First-principles data

- Cs2Ca2TeO6 (C2/m, no. 12): r2SCAN meta-GGA B0 62 GPa
- KCo2Se2 (I4/mmm, no. 139): GGA-PBEsol density 5.55 g/cc, DOS at the Fermi level 0.74 per eV per atom
- double perovskite Ca2ScSbO6(010): r2SCAN meta-GGA specific surface energy 1.5 J/m^2
- γ′-Ni3Al (Pm-3m, no. 221): r2SCAN meta-GGA B0 203 GPa [expt.: bulk modulus 179 GPa (from single-crystal elastic moduli)]
- Mg2GaCr3S8 (R-3m, no. 166): r2SCAN meta-GGA density 3.31 g/cc, energy above the convex hull of competing phases 28 meV atom⁻¹, E_coh per atom 4.06 eV atom⁻¹
- LiMo2O4 (Imma, no. 74): r2SCAN+U site magnetic moment (max.) 1.68 μ_B, volume magnetization μ0M 0.00 T, energy change from FM to the most stable non-FM ordering -104 meV per magnetic atom
- A-type La2O3: G0W0@r2SCAN calculated difference between the direct and fundamental G0W0 band gaps without excitonic effects 0.15 eV
- AgGa(SeO4)2 (R-3, no. 148): r2SCAN+rVV10 net magnetic moment μ 0.0 μ_B/atom